DFT results

1. gaseous InH2(SMe), name: dihydrido(methanethiolato)indium: ωB97M-V//ωB97X-D3(BJ) change in cation energy upon geometry optimization from the neutral structure -0.47 eV, E(anion, optimized) − E(anion, neutral geometry) -0.57 eV
2. CCHCHCC on the Al-terminated (100) surface of RuAl: rev-vdW-DF2 (remark: this method missed its lab check) energy of formation from CH4(g) and H2(g) 7.57 eV
3. NH3* → NH2* + H* on the Si-terminated tetragonal MoSi2(112) surface: optB88-vdW//rev-vdW-DF2 (remark: not checked against measurements) reaction energy for separately adsorbed reactants and products -0.67 eV
4. cubic BAs (F-43m), C on B's site, charge +1, no free-carrier scattering, 1e20 defects/cm³, 300 K, relaxation-time approximation: PBEsol (partly with r2SCAN force constants) + T-matrix and Boltzmann transport (remark: the same calculation in r2SCAN missed its lab check on dopants that give free carriers) frequency below which phonons contribute 50% of κ_L 5.0 THz, mean free path below which phonons carry 50% of the heat 500 nm
5. single N-for-O substitution in an amorphous InGaZnO4 model obtained by cooling at 270 K ps⁻¹, oxygen site, nearest neighbors in the defect-free cell: Ga 1.84 Å, Zn 2.05 Å, In 2.14 Å, Zn 2.18 Å: DD-PBE0 (remark: a learned potential made the glass; not checked against measurements, and a related check on crystals missed; one site in one model) (+/−) defect level below the bottom of the conduction band 1.68 eV, (+/−) defect level above the top of the valence band 1.66 eV
6. electron attachment to an isolated SiCl2(OH) molecule with dissociation into neutral SiCl2 and the OH⁻ anion: r2SCAN-D4//ωB97X-D3(BJ) (remark: not checked against measurements) thermodynamic threshold energy at 0 K 2.13 eV
7. gas-phase oxidative addition MoCp2 + CH3OH → MoH(CH3O)Cp2: transition-state theory with Eckart tunneling on PBE0-D3(BJ)//ωB97X-D3(BJ) (remark: the same calculation in ωB97M-V missed its lab check on rates; needs a change of spin, so may be far slower; may be far slower at low pressure) base-10 logarithm of the bimolecular rate constant in cm³ molecule⁻¹ s⁻¹ for the singlet path at 100 °C in the high-pressure limit -22.3, base-10 logarithm of the bimolecular rate constant in cm³ molecule⁻¹ s⁻¹ for the singlet path at 200 °C in the high-pressure limit -20.9, base-10 logarithm of the bimolecular rate constant in cm³ molecule⁻¹ s⁻¹ for the singlet path at 300 °C in the high-pressure limit -19.9, base-10 logarithm of the bimolecular rate constant in cm³ molecule⁻¹ s⁻¹ for the singlet path at 400 °C in the high-pressure limit -19.1
8. interstitial O2 molecule in a-GaZnO with Ga:Zn = 1:5, cavity-adjacent site, triplet η¹-O2 on Zn when q = 0, r(Zn–O) = 2.49 Å, terminal O not metal-coordinated, E_C − E_F = 0, relative to O2(g): HSE06 (relaxed in HSE06) (remark: a learned potential made the glass; not checked against measurements, and a related check on crystals missed; without dispersion; one site in one model) formation energy of the defect in the 0 charge state 0.49 eV, formation energy of the defect in the -1 charge state -0.08 eV, formation energy of the defect in the -2 charge state -0.56 eV
9. rock salt GaN with Ca on 4.17% of the cation sites and Ta on 2.08% of the cation sites, stress-free, one quasi-random Ga45Ca2TaN48 cell: GGA-PBEsol (remark: the same calculation in r2SCAN+rVV10 missed its lab check) E − E_wz 733.1 meV per formula unit
10. titanium nitride (TiN) (Fm-3m), freestanding 0.45 nm thick membrane with (110) surface orientation, made, [001] transport, 3 ML slab, 300 K: r²SCAN (remark: not checked against measurements) ballistic conductance per unit width for a Fermi level shift of -0.2 eV 4.33 G₀/nm, ballistic conductance per unit width for a Fermi level shift of -0.1 eV 4.58 G₀/nm, ballistic conductance per unit width for a Fermi level shift of +0.1 eV 4.98 G₀/nm, ballistic conductance per unit width for a Fermi level shift of +0.2 eV 4.89 G₀/nm
11. Cl adatom layer on the (0001) face of ruthenium, slab cell with a surface area of 1.02 nm²: r2SCAN+rVV10//rev-vdW-DF2 (remark: a forced packing, past saturation) mean formation energy per adsorbate at 12.8 per nm², against Cl2(g) -1.65 eV
12. O-covered Ir(111) (0.25 ML, fcc sites, 2×2), Si atom (bonded to 4 C) of intact adsorbed SiMe4, surface coverage 0.98 nm⁻²: r2SCAN on r2SCAN+rVV10 geometries atoms-in-molecules (AIM) charge on Si in the ground state 2.78 e, Bader atomic charge q(Si) in the core-hole final state, hole charge counted 1.80 e, gain in QTAIM electron population of the adsorbate due to the core hole (exaggerates the charge transfer) 0.30